| compound | space group | case | method | remark | result |
|---|---|---|---|---|---|
| Ca3GeO5 | I4/mcm | - | DFT (PBEsol) | - | formation enthalpy -2.60 eV atom⁻¹ |
| VRe intermetallic | R-3m | - | HSE06 hybrid DFT | - | theoretical band gap E_g 0.00 eV |
| Gd2AgZn intermetallic | P4/mmm | +2% biaxial strain parallel to (001), zero out-of-plane strain | r2SCAN meta-GGA | - | magnetic moment 3.76 μ_B/atom |
| Zn3Cd3SeTe5 | P2/m | pressurized to 6 GPa | PBEsol+D3(BJ) | - | average DOS within approximately ±0.4 eV of the Fermi level 0.364 states/eV per atom |
| CuZnGa2 intermetallic | Cmcm | under biaxial strain of -3% in the (010) plane | HSE12+SOC | - | theoretical band gap E_g 0.00 eV |
| hafnium manganese rhodium germanide (HfMnRhGe) | F-43m | - | HSE06 hybrid DFT | - | theoretical direct band gap 1.474 eV; Voigt–Reuss–Hill shear modulus 109.6 GPa; Hill-averaged Young's modulus 279.2 GPa; C11 349.0 GPa; C12 134.8 GPa; C44 111.2 GPa |
| MnPd2Co3 intermetallic | C2/m | - | DFT (PBEsol) | doubtful: two programs disagree under PBEsol | magnetic moment 1.48 μ_B/atom |
| In3Sc2P5 | R-3m | - | HSE06 hybrid DFT | - | theoretical band gap E_g 0.00 eV |
| A15 SnNb3 | - | under biaxial strain of -1% in the (110) plane | DFT (PBEsol) | - | elastic strain energy 0.610 meV per atom; ⟨σ_∥⟩ (tension positive) -1.684 GPa |
| Co2Fe5Ni5 intermetallic | C2/m | - | r2SCAN+rVV10 | - | magnetic moment 1.79 μ_B/atom |
| C2H8AtN | C2/m | - | rVV10 | - | electron band mass 0.68 mₑ |
| CoCu2AuIn2 intermetallic | P-4m2 | - | HSE06 hybrid DFT | - | average DOS within approximately ±0.2 eV of the Fermi level 0.315 states/eV per atom |